Tl2LaClF4 (space group P4/mmm) by r2SCANh → energy of formation -3.04 eV per atom
Cs2HgPdF6 (cesium mercury palladium fluoride) (space group I4/mmm) by r2SCAN → calculated band gap 1.40 eV
Ti-Os-Ir compound Ti6OsIr (space group Pm-3) by PBE → net moment 0.00 μB per atom
BaCaZn2Si2 (barium calcium zinc silicide) (space group P-6m2) by r2SCAN → calculated band gap 0.00 eV